Computed values

Compound & Symmetry & Case & Theory & Remark & Result \\
\hline
Hg$_{2}$SeS & I$\bar{4}$2d & - & r²SCAN+SOC & The undoped crystal's own electrons and holes change the coefficient by 10 μV/K or more up to 10¹⁹ per cm³ at 300 K, up to 10²⁰ at 600 K and up to 10²⁰ at 900 K, and the second set's often at heavier doping and lower temperature too. Those values, of which some even have their sign reversed, hang on the gap, and on giving electrons and holes the same relaxation time. r2SCAN can close a real gap. HSE06 gives these bands a gap of 0.01 eV & Seebeck coefficient S$_{a}$ of the undoped material at room temperature -51 μV/K; Seebeck coefficient S$_{a}$ of the undoped material at 600 K -39 μV/K; Seebeck coefficient S$_{a}$ of the undoped material at 900 K -31 μV/K; c-axis Seebeck coefficient α$_{c}$ (undoped, T = 300 K) -50 μV/K; c-axis Seebeck coefficient α$_{c}$ (undoped, T = 600 K) -39 μV/K; c-axis Seebeck coefficient α$_{c}$ (undoped, T = 900 K) -31 μV/K \\
NiMn$_{2}$SnO$_{6}$ & P1 & - & r²SCAN+U and HSE06 & - & strongest IR peak position 480 1/cm; intensity of the strongest IR band 1801 km/mol; sum of IR intensities 7664 km/mol; maximum polar LO phonon wavenumber 722 1/cm \\
δ′-Ti2N & I41/amd & - & r2SCAN & - & intraband plasma frequency Ω$_{p}$ 3.1 eV; RMS Fermi speed 0.33 ×10⁶ m/s; DOS at E$_{F}$ summed over both spin channels 0.41 per eV per atom; Eliashberg coupling constant λ 0.34; transport e-ph coupling strength (λ$_{tr}$) 0.37; energy below which phonons contribute 50% of the transport coupling constant λ$_{tr}$ 26 meV \\
C$_{3}$H$_{4}$LiN$_{7}$O & P$\bar{1}$ & - & r²SCAN+rVV10 & without LO-TO splitting & top zone-centre optical mode 3206 1/cm \\
GaAlS3 & Cc & - & r2SCAN & - & static k value 8.6 \\
Li2ZrN2 & P-3m1 & at 600 K & r2SCAN & - & frequency ω at which the normalized cumulative κ$_{L}$ reaches 50% 121 1/cm; frequency ω at which the normalized cumulative κ$_{L}$ reaches 90% 388 1/cm \\
Nb$_{9}$MoO$_{25}$ & C2 & - & r²SCAN+U & - & 1D u$_{rms}$(Nb) at 298 K 0.068 Å; 1D u$_{rms}$(Mo) at 298 K 0.070 Å; 1D u$_{rms}$(O) at 298 K 0.096 Å \\
CuGaSeS & I2$_{1}$2$_{1}$2$_{1}$ & - & r2SCAN & signs depend on the cell's orientation & electronic EO coefficient r$_{41}$^el -1.87 pm/V; electronic EO coefficient r$_{52}$^el -1.86 pm/V; electronic EO coefficient r$_{63}$^el -1.86 pm/V \\
monoclinic Dy$_{2}$O$_{3}$ & C2/m & - & r2SCAN & - & hole Fröhlich coupling constant 5.1; electron polaron coupling constant α 3.1 \\
delafossite CuGaO$_{2}$ & R$\bar{3}$m & O 1s photoelectron line, reference: IrO2, in space group 136 & r2SCAN & - & E$_{B}$ measured from E$_{VBM}$ 530.46 eV; shift in binding energy 0.46 eV; initial-state term of the binding energy shift ΔE$_{B}$ -0.98 eV; final-state contribution to the core-level shift 1.44 eV \\
Zr$_{2}$Pd$_{2}$GaSb & I$\bar{4}$2d & - & r2SCAN & - & ω$_{max}$ 230 1/cm; highest Γ-point LO phonon wavenumber 230 1/cm; ⟨ω$_{ph}$⟩ 156 1/cm; Debye temperature from the mean phonon frequency 300 K; width of the largest phonon bandgap 0 1/cm; zero-point energy (ZPE) 29.1 meV/atom \\
Rb3Nb(O2)4 & I-42m & - & r2SCAN & - & high-frequency dielectric constant ε$_{∞}$ 2.67; ionic dielectric constant ε$_{ion}$ 5.48; refractive index n 1.63; birefringence magnitude 0.001; sub-bandgap reflectance 0.058; optical polarizability 17.1 Å³ per formula unit \\